{"compound": "hexagonal LaRh₃PtB", "space_group": "P6/mmm, No. 191", "system": "(0001) facet", "method": "r²SCAN", "r²SCAN ΔE_ads(O) [eV]": -0.24, "CO adsorption energy (r2SCAN) [eV]": -2.19, "r²SCAN adsorption energy difference ΔE_O − ΔE_CO [eV]": 1.948}